Q: What does TASK on r2SCAN geometries give for As-doped ZnSe (F-43m, 6.9×10²⁰ cm⁻³, 3.12% of Se sites substituted) (periodic dopants in charge state q = 0, undoped lattice parameters from r2SCAN, w/o SOC) (remark: not checked against measurements)?
A: The shift of the lowest minority-spin VBM-derived level upon doping is -0.373 eV, the minority-spin spectral weight of the lowest VBM sublevel is 22 %, the ΔE on doping, 2nd-lowest split VBM level (minority spin) is 0.214 eV and the minority-spin spectral weight of the second-lowest level of the split valence band edge is 77 %.

Q: What does HSE06 ΔSCF give for an O atom (bonded to 3 Zr at 2.04 to 2.30 Å; 1.7 Å from the defect's centre; 5.6 Å into the amorphous ZrO2 from the interface) at an O vacancy (charge +2; 5.6 Å into the amorphous ZrO2 from the interface) in a stack of amorphous ZrO2 on amorphous Al2O3 (remark: atoms' shifts narrowly missed their lab check; one small model of the interface; includes a wider rearrangement of the stack)?
A: The O 1s binding energy shift relative to the average inside the defect-free amorphous ZrO₂ is 0.26 eV.

Q: What does HSE06 ΔSCF on r2SCAN geometries give for Al on Zr's site next to Sr on Zr's site in monoclinic ZrO2 in P21/c (charge -3, atom: Al with 6 O at 1.81 to 2.17 Å, part of the defect) (remark: such values missed their lab check, which had only other elements)?
A: The Al 2p XPS chemical shift vs. Al on the Zr site (q = -1) is -0.65 eV.

Task: estimate the ωB97M-V//ωB97X-D3(BJ) result for the post-reactive complex for SiH₂I₂ + Al(C₂H₅)₃ → SiH₂ICH₂CH₃ + Al(C₂H₅)₂I (ligand exchange, gas phase) (spin multiplicity 1) (remark: not checked against measurements).
Answer: enthalpy change from the free reactants at 298 K -150.1 kJ/mol

Task: estimate the PBE0-D3(BJ)//ωB97X-D3(BJ) result for the reactant complex of the gas-phase oxidative addition MoI4 + CH3OH → MoH(CH3O)I4 (triplet) (remark: not checked against measurements).
Answer: enthalpy change from the free reactants at 298 K -54.8 kJ/mol

Q: What does HSE06 give for carbon-doped polar orthorhombic HfO₂ (space group Pca2_1), C on 3.12% of anion sites, compensating V_O on 3.12% of O sites (Hf₃₂C₂O₆₀ supercell, cell shape and volume relaxed to zero stress) (remark: not checked against measurements)?
A: The average high-frequency dielectric constant ε_∞ is 4.90.

Task: estimate the LAK on r2SCAN geometries result for a Zn atom (bonded to 5 O; 2.79 Å from the defect) at an O vacancy (charge +2; the missing O was bonded to 1 In, 1 Ga and 2 Zn; nearest metals Ga at 2.1 Å, Zn at 2.4 Å, In at 2.6 Å, Zn at 2.8 Å and In at 3.1 Å) in amorphous multicomponent oxide with In, Ga and Zn cations in a mole ratio of 2:1:2 (remark: such values missed their lab check; a learned potential made the glass; includes a lasting rearrangement of the glass).
Answer: ⁶⁷Zn quadrupole coupling C_Q (eQV_zz/h) 26.4 MHz

Q: What does LDA give for Pca2₁ HfO₂ with 6.25% Y on cation sites, compensated by vacancies on 1.56% of O sites ((001) thin film, -3% epitaxial strain, one Hf₃₀Y₂O₆₃ SQS supercell, lowest unconstrained path found for ferroelectric switching of 32 f.u.) (remark: not checked against measurements; the path passes a structure below both polar states)?
A: The switching barrier E_b is 28.0 meV per formula unit.

Q: What does r²SCAN give for vacancy-mediated osmium diffusion in titanium diboride in P6/mmm, hexagonal (Ti-site substitutional–vacancy pair, vacancy also on the Ti site)?
A: The QTAIM charge of Os in the ground-state configuration is 0.23 e, the local magnetic moment on Os in the most stable configuration is 0 μ_B, the defect relaxation volume in the ground state is -3.2 Å³, the closest Os-B contact in the lowest-energy structure is 2.35 Å and the closest Os-Ti contact in the lowest-energy structure is 3.01 Å.

Task: estimate the HSE06 result for a nickel dopant on a lanthanum site in hexagonal lanthana in P-3m1, trigonal (charge 0, spin 3/2, about C3v symmetry, nucleus: Ni with 4 O at 1.86 to 1.94 Å, part of the defect and with the most spin).
Answer: local spin population from Voronoi analysis 2.076 electrons, integrated s spin density inside the atomic PAW sphere 0.006 electrons, site-projected net spin of p character (PAW sphere) 0.027 electrons and d-orbital spin population in the atom's PAW sphere 1.986 electrons

Task: estimate the r2SCAN+rVV10 result for a free-standing (001) film of 6 cation layers cut from polar orthorhombic (Pca21) Hf0.5Zr0.5O2 (polar axis c, Hf and Zr in alternate planes, 1×2 cell, with 2 × (OH⁻ added on the positive face and H⁺ added on the negative face), doped with 1 Be for Hf and 1 O vacancy per 53 Å² cell, dopants in the outermost cation layer at the polarization's positive face) (remark: not checked against measurements; includes a lasting rearrangement of the host; sensitive to the arrangement of H; the k-mesh can miss a band edge).
Answer: ionization energy (IE) of the surface toward which the polarization points 6.83 eV, ionisation potential at the negatively polarised face 5.69 eV, electron affinity (EA) on the face with positive polarisation charge 2.82 eV, EA (negative polar face) 1.68 eV and calculated E_g (counting any surface states) 4.01 eV

Q: What does HSE06 give for a CH₃-treated Ga dangling bond (N3 back-bonded) near the Si₃N₄/GaN interface on the polar faces (0.6 Å from the Si₃N₄/Ga-face GaN(0001) interface (interface 1), on the GaN side) (remark: one site in one model; a metastable level; the glass itself may hold the carrier; a lower structure may be missing; the carrier is trapped on other atoms nearby; its depth differs with its charge; this method missed its lab check)?
A: The energy of the +1/0 transition level relative to the valence-band edge of GaN is 0.55 eV.

Task: estimate the transition-state theory on RPBE with r2SCAN+rVV10's prefactor result for isolated Ag(ads) on biaxially strained Cu(111) (ε = −3%, compressive) (remark: not checked against measurements; only a scale, as the barrier is under 3 kT).
Answer: k_hop per path along the easiest direction (T = 25 °C) 4.2e+11 s⁻¹, k_hop per path along the easiest direction (T = 100 °C) 5.2e+11 s⁻¹, k_hop per path along the easiest direction (T = 250 °C) 6.5e+11 s⁻¹ and k_hop per path along the easiest direction (T = 400 °C) 7.4e+11 s⁻¹

Task: estimate the collision-limit rate theory on ωB97M-V//ωB97X-D3(BJ) result for the gas-phase ligand exchange MnCp2 + AlCl3 → MnCpCl + AlCpCl2 (remark: not checked against measurements; no saddle was found, and the real rate may be far lower; a ground state's spin is unsure; one step's saddle wasn't found in DFT; the pair may be trapped as a complex).
Answer: decadic logarithm of an upper limit on the probability that a collision results in reaction at 100 °C in the high-pressure limit -0.2, decadic logarithm of an upper limit on the probability that a collision results in reaction at 200 °C in the high-pressure limit -0.2, decadic logarithm of an upper limit on the probability that a collision results in reaction at 300 °C in the high-pressure limit -0.2 and decadic logarithm of an upper limit on the probability that a collision results in reaction at 400 °C in the high-pressure limit -0.2

Task: estimate the HISS + transition-state theory with r2SCAN prefactors result for O-vacancy defect in an a-Ga-Zn-O film composition of Ga:Zn = 2:1 (atomic) (mean across sites) (remark: a learned potential made the glass; not checked against measurements).
Answer: log10 vacancy hopping rate [s⁻¹], lowest-E_a jump, charge +2, 100 °C 1.5

Q: What does rev-vdW-DF2 give for the band of the W-O stretch of O bonded to three Hf and W (mixed with the symmetric Hf-O stretch of O bonded to three Hf and W; one mode per cell) at the reacting site after the step O-H* + WF6 → O-WF5* + HF on hydroxylated m-HfO₂(-111) with 2.3 terminal and 2.3 bridging OH groups per nm² (1.3 nm² supercell) (remark: not checked against measurements; other bonds also changed, which the equation doesn't show; the product may have lower forms)?
A: The surface-normal component of the infrared intensity per cell is 130 km/mol.